Computed values

1. Bi2Pb6Po2S7 (R-3m, rhombohedral): r2SCAN+rVV10 calculated band gap E_g 0.53 eV
2. Cu3Rb4Br10 (I4/mmm, tetragonal): r2SCAN+rVV10 magnetic moment per atom 0.03 μ_B/atom
3. Cs2(PF6)F2 (C2/m): r²SCAN ΔE to next VB (same spin) 0.14 eV, splitting between the highest spin-up and highest spin-down valence states 0.39 eV
4. HfRhCuIn (F-43m): r²SCAN density of states at the Fermi level 0.55 per eV per atom
5. NbPd2Cu2 (C2/m): r²SCAN ρλ along the worst axis 42.6 ×10⁻¹⁶ Ω m²
6. Rh5V (Cmmm, orthorhombic): r²SCAN CIE 1976 lightness 90, a* value 0.00, CIELAB b* 0.00, metric chroma C*_ab 0.00
7. Cs2Rb2CdAs2 (R-3m): r2SCAN+rVV10 absolute value of the nuclear quadrupole coupling constant of rubidium 22.4 MHz, highest zero-field quadrupole resonance frequency of the Rb nuclei 11.2 MHz, electric field gradient V_zz at Cd -30.1 ×10²¹ V/m², asymmetry parameter η of the Cd EFG tensor 0.00, electric field gradient V_zz at As 10.2 ×10²¹ V/m², asymmetry parameter η of the As EFG tensor 0.00
8. TlAcCl (R-3m): r2SCAN+rVV10 shifted to the HSE06 gap calculated blueshift of the absorption onset from the bandgap 0.17 eV, photon energy hν at the 10 per micron onset of direct absorption 1.56 eV, α at 589 nm (direct transitions only) 54 per μm, photovoltaic efficiency limit of a 0.5 μm film from direct optical transitions 27.6 %
9. RbNa3Be4Cl12 (R32): r2SCAN+rVV10 V/N 26.1 Å³/atom
10. CuPtLa (P-6m2, hexagonal): r²SCAN La 5d PDOS at E_F (states/eV/La atom) 0.89, La 4f PDOS at E_F (states/eV/La atom) 0.076, Pt 5d PDOS at E_F (states/eV/Pt atom) 0.18, Cu 3d PDOS at E_F (states/eV/Cu atom) 0.099
11. Ba5SrLa2Fe4O15 (Cc): HSE calculated E_g (direct) 3.96 eV
12. In11NiLa3 (P4/mmm, tetragonal): r²SCAN density of states at the Fermi level 0.45 per eV per atom